Formula	System	Method	Remark	Segregation energy from an interstitial site in bulk Cu (negative if bound) (most stable site) [eV]
H solute atom at the [1-10]-axis Σ11 symmetric tilt CSL boundary on the (332) plane of fcc Cu	area per solute atom of 1.20 nm²	DFT (r2SCAN)	this method missed its lab check	-0.18